DFT results

α-cristobalite SiO2(101) with 4.9 single silanols per nm², C atom (in C10H25HfN2O; bonded to 3 H and N; C-N 1.44 Å) of the adsorbed product of the step O-Hf(NEtMe)3* + tBuOH → O-Hf(NEtMe)2(OtBu)* + HNEtMe (earlier: Hf(NEtMe)4 binds at O-H and loses NEtMe as HNEtMe), coverage 0.61 per nm²
functional: r2SCAN ΔSCF on r2SCAN+rVV10 geometries
remark: not checked against measurements; the product may have lower forms
C 1s binding energy shift vs. C bound to 3 H and N in gaseous TEMAH: -0.12 eV
initial-state component of the C 1s XPS chemical shift relative to carbon bonded to 3 H and N in gaseous tetrakis(ethylmethylamido)hafnium: 0.26 eV
C 1s final-state shift vs. C bonded to 3 H and N in TEMAHf vapor: -0.38 eV